B2 ScCu (Pm-3m); r²SCAN+rVV10; density: 5.37 g cm⁻³; cohesive energy: 4.43 eV/atom; electronic density of states at the Fermi level N(E_F): 0.61 per eV per atom
(0001)-oriented Y3InN2 surface (P63/mmc, no. 194); r2SCAN (remark: on the Y side of (0001), nearest to Y); r²SCAN barrier height E_b for dissociative chemisorption of gaseous H2: 0.14 eV; energy of the H2 dissociation transition state with the r2SCAN functional: 0.14 eV